At the r²SCAN with spin–orbit coupling level, free holes in cubic Fe3Mg4Yb4H22 (space group P-43m) (remark: The undoped crystal's own electrons and holes change the coefficient by 10 μV/K or more up to 10²¹ per cm³ at 300 K, up to 10²¹ at 600 K and up to 10²¹ at 900 K, and the second set's often at heavier doping and lower temperature too. Those values, of which some even have their sign reversed, hang on the gap, and on giving electrons and holes the same relaxation time. r2SCAN can close a real gap. HSE06 gives these bands a gap of 1.35 eV; The holes are so heavy that they may hop rather than move in bands, which the calculation assumes) shows a 600 K Seebeck coefficient when doped to 1e+18 carriers per cubic centimeter of -104 uV/K, a 600 K Seebeck coefficient when doped to 1e+19 carriers per cubic centimeter of -104 uV/K, a 600 K Seebeck coefficient when doped to 1e+20 carriers per cubic centimeter of -105 uV/K and a 600 K Seebeck coefficient when doped to 1e+21 carriers per cubic centimeter of -113 uV/K. At the r²SCAN with spin–orbit coupling level, CB electrons in orthorhombic CdHg3Se4 (space group Pmn21) (remark: The undoped crystal's own electrons and holes change the coefficient by 10 μV/K or more up to 10¹⁸ per cm³ at 300 K, up to 10¹⁸ at 600 K and up to 10¹⁹ at 900 K, and the second set's often at heavier doping and lower temperature too. Those values hang on the gap, and on giving electrons and holes the same relaxation time. r2SCAN can close a real gap. HSE06 gives these bands a gap of 0.21 eV) shows a 600 K Seebeck coefficient when doped to 1e+18 carriers per cubic centimeter of -79 uV/K and a 600 K Seebeck coefficient when doped to 1e+19 carriers per cubic centimeter of -81 uV/K.